1. Cr$_4$MoTa$_5$ (space group P4/mmm): HSE06 calculated band-gap energy 0.00 eV
2. LiPt$_3$ (space group Pm$\bar{3}$m), same cell size and shape as ErPt$_3$: PBEsol bulk modulus 75 GPa
3. BaNiO3 (space group P6_3mc): LDA calculated band-gap energy 1.05 eV
4. Mo$_3$W (space group P2$_1$/m): rSCAN (remark: doubtful: it includes the strain energy of another functional's geometry) E$_f$ 0.37 eV per atom
5. C$_{24}$H$_{12}$B$_2$N$_4$S$_4$ (space group P$\bar{1}$), under an applied pressure of 0.5 GPa: r2SCAN+D4 calculated direct band gap 0.721 eV
6. La$_2$Ni$_2$O$_5$ (space group C2/c): r2SCAN cell volume per atom 12.6 Å^3/atom
7. HfZr2PdNi3Sb4 (space group Pm), -0.8% biaxial strain in the (001) plane: PET-OMat-S (machine-learned potential) E(ε) − E(0) 1.160 meV per atom, average in-plane stress (tensile positive) -1.199 GPa
8. CoRu$_4$ (space group Immm): PBEsol cell volume per atom 12.7 Å^3/atom